{"formula": "LaSeO3F", "sg": "P21/m", "xc": "LDA", "volume [Å³ per atom]": 18.4}